Computed values

Sn2CdBeAs4 (I-4), (101) surface by r²SCAN+rVV10 (remark: may be polar) → surface energy per unit area 0.91 J/m²
NaAgO (I4/mmm), neutral O vacancy by r2SCAN → change in net magnetic moment per vacancy 0.00 Bohr magnetons
Bi4In4CdS (R3m), (10-11) surface by r²SCAN+rVV10 → surface energy per unit area 0.47 J/m²
Ca7AuO16 (P1) by PBEsol → shear modulus μ 42 GPa, modulus of elasticity in tension 109 GPa